First-principles data

At the DFT (r2SCAN) level, VNi6Ir2 (C2/m) shows a V-3d N(E_F) per eV per V atom of 0.68, a Ni-3d N(E_F) per eV per Ni atom of 0.84 and an Ir-5d N(E_F) per eV per Ir atom of 0.68.

According to DFT (r2SCAN), Y2FePt9 (P4/mmm) has an Y-4d N(E_F) per eV per Y atom of 0.19, a Fe-3d N(E_F) per eV per Fe atom of 0.31 and a Pt-5d N(E_F) per eV per Pt atom of 0.63.